crystal; space group; case; method; remark; activation energy for interstitial diffusion at equilibrium under Mo-rich conditions, referenced to the most stable site [eV]; activation energy for interstitial diffusion at equilibrium under C-rich conditions, referenced to the most stable site [eV]
Mo2C; No. 60; Cd impurity, rich limits set by the pure elements or spontaneous vacancies, ignoring other compounds; PBEsol on r2SCAN geometries; not checked against measurements; 5.28; 5.58